{"compound": "C10H10Cl4MnN2", "space_group": "C2/c", "method": "r2SCAN+rVV10", "elastic constant (C44) [GPa]": 2.6, "elastic constant (C55) [GPa]": 26.0, "elastic constant (C66) [GPa]": 4.8, "elastic constant (C15) [GPa]": 16.0, "elastic constant (C25) [GPa]": 2.5, "elastic constant (C35) [GPa]": 18.4}
{"compound": "orthorhombic AgAsF7", "space_group": "No. 74", "method": "DFT-r2SCAN", "elastic constant (C11) [GPa]": 49.3, "elastic constant (C12) [GPa]": 6.0, "elastic constant (C13) [GPa]": 3.5, "elastic constant (C22) [GPa]": 42.1, "elastic constant (C23) [GPa]": 13.5, "elastic constant (C33) [GPa]": 9.0}
{"compound": "orthorhombic NaB15", "space_group": "No. 24", "method": "DFT-r2SCAN", "elastic constant (C44) [GPa]": 173, "elastic constant (C55) [GPa]": 161, "elastic constant (C66) [GPa]": 260}
{"compound": "Rh3PdGa2", "space_group": "Pmc21", "method": "DFT-r2SCAN", "elastic constant (C11) [GPa]": 303, "elastic constant (C12) [GPa]": 179, "elastic constant (C13) [GPa]": 155, "elastic constant (C22) [GPa]": 326, "elastic constant (C23) [GPa]": 143, "elastic constant (C33) [GPa]": 307}
{"compound": "orthorhombic PtPd5Fe6", "space_group": "No. 71", "method": "DFT-r2SCAN", "elastic constant (C44) [GPa]": 96.6, "elastic constant (C55) [GPa]": 120, "elastic constant (C66) [GPa]": 94.6}
{"compound": "tetragonal AgCuPd2", "space_group": "No. 123", "method": "DFT-r2SCAN", "elastic constant (C11) [GPa]": 200, "elastic constant (C12) [GPa]": 109, "elastic constant (C13) [GPa]": 148, "elastic constant (C33) [GPa]": 169, "elastic constant (C44) [GPa]": 80.1, "elastic constant (C66) [GPa]": 45.3}
{"compound": "C14H12Cl2N2O", "space_group": "P-1", "method": "r2SCAN+rVV10", "elastic constant (C44) [GPa]": 6.8, "elastic constant (C55) [GPa]": 3.3, "elastic constant (C66) [GPa]": 6.4, "elastic constant (C14) [GPa]": 0.5, "elastic constant (C15) [GPa]": -1.4, "elastic constant (C16) [GPa]": -1.0}
{"compound": "tetragonal germanium(IV) sulfide", "space_group": "No. 137", "method": "r2SCAN+rVV10", "elastic constant (C11) [GPa]": 157, "elastic constant (C12) [GPa]": -2.1, "elastic constant (C13) [GPa]": 13.3, "elastic constant (C33) [GPa]": 28.9, "elastic constant (C44) [GPa]": 12.6, "elastic constant (C66) [GPa]": 5.0}